DFT results

With r2SCAN+rVV10 on r2SCAN geometries, we obtain for cleavage along a (111) plane doped with Cr at Ir sites in iridium (Ir) (Fm-3m, no. 225) (chromium sheet concentration 3.91/nm², equivalent to 1 in every 4 primitive planar cells, neutral supercell, split at an interlayer distance of 2.22 Å) (remark: the same calculation in r2SCAN missed its lab check; r2SCAN probably overstates the clean faces' magnetism) a change in the relaxed work of separation per Cr atom (its segregation energy from the crystal to the new surface, negative if it embrittles) of 0.23 eV and a relative change in the relaxed work of separation (from the pure crystal's) of 2.4 %.
With RPBE on rescaled r2SCAN geometries, we obtain for cleavage along a (001) plane doped with Cr at Mo sites in molybdenum disilicide (MoSi2) (I4/mmm, no. 139) (C11b structure, Cr sheet of 2.44 nm⁻² or 1 per 4 primitive surface cells, uncharged cell, fracture plane between atomic layers spaced 1.33 Å, Si outermost on each face) (remark: not checked against measurements) a change in the relaxed work of separation per Cr atom (its segregation energy from the crystal to the new surface, negative if it embrittles) of -0.14 eV, a relative change in the relaxed work of separation (from the pure crystal's) of -1.2 % and a relaxed work of separation (both faces together) of 4.29 J/m².